DFT results

| compound | case | functional | remark | C_Q (e²qQ/h) of ¹⁷O [MHz] | η_Q |
|---|---|---|---|---|---|
| a-InGaZnO4 obtained at a quenching rate of 270 K ps⁻¹ | O atom (bonded to 1 In, 1 Ga and 1 Zn; 3.13 Å from the defect) at an O vacancy (charge +2; the missing O was bonded to 2 Ga and 1 Zn; nearest metals Ga at 2.1 Å, Ga at 2.7 Å, Zn at 2.7 Å, Ga at 3.4 Å and Zn at 3.9 Å) | r2SCAN meta-GGA | such values missed their lab check; a learned potential made the glass | 4.58 | 0.47 |